Simulation summary

According to HSE06 (partly with r2SCAN force constants) + T-matrix and Boltzmann transport, a vacancy on Zn's site in ZnInGaO₄ (No. 160) (modeled as ordered, 1 x 10^20 defects per cm^3 of charge -2, ignoring phonon scattering by free carriers, mean over all directions) (remark: the same calculation in r2SCAN missed its lab check on dopants that give free carriers; the defect's scattering is probably a little low; the real, disordered material conducts heat much less well; a lower structure may have been missed; this charge state may not be the stable one) has a 300 K lattice thermal conductivity with phonon MFPs boundary-limited to 20 nm of 4.78 W/mK, a 300 K lattice thermal conductivity with phonon MFPs boundary-limited to 100 nm of 7.79 W/mK and a 300 K lattice thermal conductivity with phonon MFPs boundary-limited to 1000 nm of 12.9 W/mK. At the r2SCAN + T-matrix and Boltzmann transport level, chromium at an interstitial site in c-BAs (with 1 × 10²⁰ cm⁻³ of charge-neutral defects) (remark: this method missed its lab check) shows a 300 K lattice thermal conductivity with phonon MFPs boundary-limited to 20 nm of 15.0 W/mK, a 300 K lattice thermal conductivity with phonon MFPs boundary-limited to 100 nm of 32.3 W/mK and a 300 K lattice thermal conductivity with phonon MFPs boundary-limited to 1000 nm of 58.1 W/mK. According to PBEsol (partly with r2SCAN force constants) + T-matrix and Boltzmann transport, an iron dopant on a carbon site in 4H-SiC (No. 186) (4H, Fe_C(k), q = +2, 2 unpaired spins, relaxed off-center, no phonon–carrier scattering, n_def = 1×10²⁰ cm⁻³) (remark: the same calculation in r2SCAN missed its lab check on dopants that give free carriers; the defect's scattering is probably a little low; leaves out scattering by the defect's spin or reorientation; may not be converged in the phonon mesh; from a small supercell, whose images affect the defect strongly; rough, as it relaxed to another structure than r2SCAN's; that move may be an artifact of one k-point; sensitive to a small gap between the defect's levels) has an in-plane (⊥ c) lattice thermal conductivity at room temperature of 116 W/mK and a lattice thermal conductivity along the c axis at room temperature of 116 W/mK. At the HSE06 (partly with r2SCAN force constants) + T-matrix and Boltzmann transport level, F on O's site in alpha-Al2O3 (R-3c) (charge +1, no free-carrier scattering, 1e20 defects/cm³, averaged over directions) (remark: the same calculation in r2SCAN missed its lab check on dopants that give free carriers) shows a LTC at room temperature with the defect modelled solely by its mass difference ΔM of 37.3 W/mK. At the r2SCAN + T-matrix and Boltzmann transport level, a gold dopant on an indium site in InP (neutral defect with 2 unpaired electrons) (remark: this method missed its lab check; leaves out scattering by the defect's spin or reorientation; rough, as it's largely extrapolated to long waves; sensitive to a small gap between the defect's levels) shows a lattice thermal conductivity at room temperature for a defect concentration of 1 × 10²¹ cm⁻³ of 3.48 W/mK. At the PBEsol (partly with r2SCAN force constants) + T-matrix and Boltzmann transport level, iron at an interstitial site in AlN (q = +2, without phonon-carrier scattering, orientational average) (remark: the same calculation in r2SCAN missed its lab check on dopants that give free carriers; the defect's scattering is probably a little low) shows a lattice thermal conductivity (LTC) with 1 × 10^17 defects/cm^3 at room temperature of 312 W/mK, a κL at room temperature with 1 × 10¹⁸ defects/cm³ of 308 W/mK, a κL at room temperature with 1 × 10¹⁹ defects/cm³ of 275 W/mK, a lattice thermal conductivity (LTC) with 1 × 10^20 defects/cm^3 at room temperature of 155 W/mK and a lattice thermal conductivity at room temperature for a defect concentration of 1 × 10²¹ cm⁻³ of 49.8 W/mK. At the HSE06 (partly with r2SCAN force constants) + T-matrix and Boltzmann transport level, tellurium at a substitutional site in diamond (C) (charge +2, defect conc. 1E20 cm-3, w/o free-carrier scattering) (remark: the same calculation in r2SCAN missed its lab check on dopants that give free carriers; from a small supercell, whose images affect the defect strongly) shows a LTC at room temperature with the defect modelled solely by its mass difference ΔM of 557 W/mK and a lattice thermal conductivity at room temperature with defect scattering from force-constant changes only of 1050 W/mK. According to PBEsol (partly with r2SCAN force constants) + T-matrix and Boltzmann transport, In on Zn's site in wurtzite ZnO (P63mc) (charge +1, no free-carrier scattering, 1e20 defects/cm³, averaged over directions) (remark: the same calculation in r2SCAN missed its lab check on dopants that give free carriers) has a LTC at room temperature with the defect modelled solely by its mass difference ΔM of 39.8 W/mK. According to r2SCAN + T-matrix and Boltzmann transport, indium at a substitutional site in Si (charge state -1, free-carrier scattering neglected) (remark: this method missed its lab check on dopants that give free carriers) has a lattice thermal conductivity (LTC) with 1 × 10^17 defects/cm^3 at room temperature of 164 W/mK, a κL at room temperature with 1 × 10¹⁸ defects/cm³ of 157 W/mK, a κL at room temperature with 1 × 10¹⁹ defects/cm³ of 131 W/mK, a lattice thermal conductivity (LTC) with 1 × 10^20 defects/cm^3 at room temperature of 72.7 W/mK and a lattice thermal conductivity at room temperature for a defect concentration of 1 × 10²¹ cm⁻³ of 24.8 W/mK. According to HSE06 (partly with r2SCAN force constants) + T-matrix and Boltzmann transport, an iron dopant on a gallium site in GaN (orientation-averaged, defect charge +1, spin moment 4 μB, concentration 1·10²⁰ cm⁻³, neglecting scattering by free electrons and holes) (remark: the same calculation in r2SCAN missed its lab check on dopants that give free carriers; the defect's scattering is probably a little low; leaves out scattering by the defect's spin or reorientation; from a small supercell, whose images affect the defect strongly) has a lattice thermal conductivity at room temperature with defect scattering from force-constant changes only of 155 W/mK. According to r2SCAN + T-matrix and Boltzmann transport, interstitial Al in zinc-blende GaAs (F-43m) (charge +1, no free-carrier scattering, 1e20 defects/cm³) (remark: this method missed its lab check on dopants that give free carriers; the defect's scattering is probably a little low) has a κ_lat at room temperature with defect-induced IFC changes alone (defect mass set to zero) of 22.2 W/mK.